Calculations on AuPSeS (space group P1, no. 1) with rVV10 yield an average volume per atom of 24.2 A^3/atom.
With hybrid DFT (HSE06), we obtain for BiTi2NaO6 (space group R3, no. 146) an average volume per atom of 11.7 A^3/atom.
With SevenNet-0 (machine-learned potential), we obtain for Ti2CGe (space group R3m, no. 160) an average volume per atom of 13.5 A^3/atom.
Calculations on ordered Ge0.375Si0.625 (space group R3m, no. 160) (under uniaxial strain of +1.6% in the [0001] direction) with Tersoff (force field) yield an average volume per atom of 21.2 A^3/atom.